| Compound | Space group | Method | Shear modulus [GPa] | Young's modulus [GPa] | Poisson ratio | Density [g/cm³] | Hydrostatic bulk modulus [GPa] | Universal anisotropy index |
|---|---|---|---|---|---|---|---|---|
| Hf6MoAl | I4/mmm | r2SCAN meta-GGA | 58.4 | 151 | 0.29 | 12.2 | 122 | 0.75 |
| Zr5Si2P2 | Cmce | r2SCAN meta-GGA | 53.9 | 144 | 0.33 | 5.78 | 144 | 8.6 |